First-principles data

r²SCAN predicts that vacancy-mediated Au diffusion in VN (vanadium mononitride) (P-6m2) (V-site substitutional–vacancy pair, vacancy also on the V site) (remark: a structure wasn't relaxed in its final electronic state) has a Bader charge of Au (at the transition state) of 0.33 e, a magnetic moment of Au (at the transition state) of 0.01 μB, a relaxation volume (at the transition state) of 8.4 Å³, a shortest Au-N distance (at the transition state) of 2.18 Å and a shortest Au-V distance (at the transition state) of 2.63 Å.
r²SCAN predicts that an extra Au atom in amorphous NbN (relaxed from the largest voids, mean over sites) (remark: a learned potential made the glass) has a Bader charge of Au (at rest) of -0.72 e, a Bader volume of Au (at rest) of 21.8 Å³, a magnetic moment of Au (at rest) of 0 μB and a distance from Au to its nearest atom (at rest) of 2.45 Å.
r2SCAN on r2SCAN+rVV10 geometries predicts that a surface Au atom (bonded to 9 Au, and to Mo of the adsorbate; level with the adsorbate-free surface's top heavy atom; Au-Au 2.78 to 2.98 Å, Au-adsorbate Mo 2.64 Å) beside the adsorbed product of the step MoCl5 → MoCl4* + Cl* on pristine Au(111) (surface coverage 0.86 nm⁻²) (remark: the real surface's full reconstruction is left out; the product may have lower forms) has a Bader charge of Au (ground state) of -0.20 e and a Bader charge of Au (with the core hole, counting its charge) of 0.10 e.